Calculations on the (001) surface of cubic NiP2 (Pa-3) (13.5 Å film) with MACE-MPA-0 (machine-learned potential) yield a surface energy σ of 0.9 J/m^2. Calculations on the (010) surface plane of Mg4CdO5 (Immm) (8.7 Å thin film) with GGA-PBEsol yield a surface energy σ of 0.8 J/m^2. With LDA, we obtain for the (001) surface plane of CuZr2 (I4/mmm) (16.6 Å thin film) (remark: doubtful: it includes the strain energy of another functional's geometry) a surface energy σ of 2.4 J/m^2. With PET-OMat-S (machine-learned potential), we obtain for the (11-20) surface plane of TiIn (P-6m2) (4.6 Å thin film) a surface energy σ of 0.9 J/m^2. Calculations on the (100) surface plane of BaCuNiAs2 (I-4m2) (4.2 Å thin film) with GGA-PBE yield a surface energy σ of 0.6 J/m^2. With GGA-PBE, we obtain for the (11-20) surface of In2GaAlP4 (P3m1) (6.1 Å film) a surface energy σ of 0.6 J/m^2. Calculations on the (100) surface of LaRhGe3 (I4mm) (4.4 Å film) with GGA-PBEsol yield a surface energy σ of 1.2 J/m^2. With LDA, we obtain for the (001) surface plane of rock-salt ScS (12.9 Å thin film) (remark: doubtful: it includes the strain energy of another functional's geometry) a surface energy σ of 0.7 J/m^2. With GGA-PBEsol, we obtain for the (001) surface of PdSeS (P21/c) (5.8 Å film) a surface energy σ of 0.4 J/m^2. Calculations on the (11-20) surface of GaAlP2 (P3m1) (5.8 Å film) with revPBE+D3 (remark: doubtful: it includes the strain energy of another functional's geometry) yield a surface energy σ of 1.0 J/m^2. Calculations on the (001) surface plane of baddeleyite (ZrO2) (5.3 Å thin film) with CHGNet 0.3.0 (machine-learned potential) yield a surface energy σ of 0.8 J/m^2. Experiment gives ZrO2 (monoclinic, P21/c) a mean surface energy of 2.9 J/m² (surface enthalpy, hydrated surface, averaged over facets, calorimetry on nanoparticles). With GGA-PBEsol, we obtain for the (0001) surface plane of phenacite-type Ge3N4 (7.8 Å thin film) (remark: doubtful: it includes the strain energy of another functional's geometry) a surface energy σ of 2.1 J/m^2. Calculations on the (100) surface plane of IrPtO4 (P-42_1m) (6.9 Å thin film) with LDA (remark: doubtful: it includes the strain energy of another functional's geometry) yield a surface energy σ of 2.2 J/m^2. Calculations on the (110) surface plane of NbNO (I4_1md) (5.6 Å thin film) with GGA-PBEsol (remark: doubtful: it includes the strain energy of another functional's geometry) yield a surface energy σ of 1.2 J/m^2. With SevenNet-0 (machine-learned potential), we obtain for the (010) surface plane of Ta2O5 (Cmmm) (13.0 Å thin film) a surface energy σ of 0.6 J/m^2. With EAM (force field), we obtain for the (110) surface plane of fcc Cu (3.8 Å thin film) a surface energy σ of 1.5 J/m^2. Experimentally, Cu (Fm-3m) has a mean surface energy of 1.67 J/m² (near melting point). Calculations on the (11-20) surface plane of α-NiS (5.1 Å thin film) with GGA-PBE (remark: doubtful: it includes the strain energy of another functional's geometry) yield a surface energy σ of 0.4 J/m^2. Calculations on the (100) surface plane of TaNbAsP (Imm2) (8.4 Å thin film) with GGA-PBEsol yield a surface energy σ of 2.7 J/m^2. With GGA-PBEsol, we obtain for the (0001) surface of alpha-quartz SiO2 (P3121) (5.5 Å film) a surface energy σ of 2.4 J/m^2. When SiO2 (quartz, P3121) is measured, the mean surface energy is 0.78 J/m² (powder). With PET-OMAD-S (machine-learned potential), we obtain for the (110) surface of zinc-blende InP (F-43m) (8.4 Å film) a surface energy σ of 0.7 J/m^2. Measurements on it find a surface energy of 0.86 J/m² (single crystal, (110) face, indentation bend fracture). Calculations on the (010) surface plane of InAlN2 (Pmc2_1) (5.8 Å thin film) with GGA-PBE (remark: doubtful: it includes the strain energy of another functional's geometry) yield a surface energy σ of 1.4 J/m^2. Calculations on the (010) surface plane of Na6ZnSn2 (C2/m) (11.0 Å thin film) with PET-OMat-S (machine-learned potential) yield a surface energy σ of 0.3 J/m^2. Calculations on the (11-20) surface plane of AgBiS2 (R-3m) (4.0 Å thin film) with GGA-PBEsol yield a surface energy σ of 0.3 J/m^2. Calculations on the (111) surface of L12 MnNi3 (Pm-3m) (8.1 Å film) with LDA (remark: doubtful: it includes the strain energy of another functional's geometry) yield a surface energy σ of 2.7 J/m^2.